DFT results

Task: estimate the PBEsol on HSE06 geometries result for the Al-Al pair (Al$_{\mathrm{Hf}}$–Al$_{\mathrm{Hf}}$) in HfO$_2$ [Pca2$_1$, no. 29] (charge -1, spin 1/2, about C1 symmetry, nucleus: Hf with 7 O at 2.05 to 2.31 Å, 3.56 Å from the atom with the most spin) (remark: this charge is never the stable one; the electron may be partly the host's own; the isotropic part lacks core polarization).
Answer: isotropic hyperfine coupling constant of ¹⁷⁷Hf -9.00 MHz and dipolar ¹⁷⁷Hf hyperfine coupling constant T (A∥ = a$_{iso}$ + 2T) 0.46 MHz